cubic ZnIr2Hf (1 1 0) surface (Fm-3m), d_slab = 11.0 Å by PET-OMat-S (machine-learned potential) → surface energy 1.90 J/m²
hexagonal BiPd2 (10-10) surface (P-62m), d_slab = 20.0 Å by PBEsol → surface energy 0.97 J/m²
monoclinic BiPbO2F (0 1 0) surface (P2_1/m), d_slab = 7.7 Å by r²SCAN → surface energy 0.30 J/m²
rhombohedral Ni4Pt2Co (11-20) surface (R3m), d_slab = 3.9 Å by EAM (force field) → surface energy 2.43 J/m²
tetragonal NbTi (1 1 0) surface (I4/mmm), d_slab = 4.9 Å by r²SCAN → surface energy 1.99 J/m²
BiSb3Te6 (Imm2), (100) surface, 6.5 Å film by r²SCAN+SOC (remark: doubtful: it includes the strain energy of another functional's geometry) → surface energy 0.21 J/m²
Rb2VCl3F (Immm), (100) surface, 10.5 Å film by r²SCAN (remark: not the ground state) → surface energy 0.34 J/m²
hexagonal AlYSi (10-10) surface (P-62m), d_slab = 6.0 Å by LDA (remark: doubtful: it includes the strain energy of another functional's geometry) → surface energy 1.41 J/m²